First-principles data

## In_Hf near the a-HfO2/a-In3GaZn2O8 interface, 5.6 Å from interface 2 in a-HfO2, coordinated by 6 O
HISS results
remark: one site in one model; a metastable level in HSE06; involves a charge at which the stack's own anions bond to each other; the same calculation in HSE06 missed its lab check
transition level above valence band of amorphous In3GaZn2O8 (+1/0): 1.87 eV